Calculated properties

With PET-OMat-S (machine-learned potential), we obtain for TaTiO₄ in No. 47 a bulk modulus of 218 GPa.
With GGA-PBEsol, we obtain for LiCaP in No. 189 a lowest optical phonon at the zone centre (negative if imaginary) of 149.9 cm⁻¹.
Calculations on Rb₃As₅O₉ in No. 157 with MACE-MPA-0 (machine-learned potential) yield a formation energy of -1.6 eV per atom.
Calculations on TiO₂ in No. 62 ((010) in-plane biaxial strain of +1.5%) with GGA-PBEsol yield a longest distance from O to its first shell of neighbours of 2.013 Å and a strain normal to the (010) plane of -1.206 %.